Simulation summary

clean TiN(100) surface, reaction Hf(NEtMe)4 → C12H31HfN4* + H* (by C-H scission, with the H going to the surface's N; Hf(NEtMe)4 = tetrakis(ethylmethylamido)hafnium), 1.16 nm² supercell by r2SCAN+rVV10 => length of the new H-N bond in the product 1.04 Å